compound  symmetry  theory  average volume per atom [Å3/atom]
LaZn3Al  I4mm  WC  19.3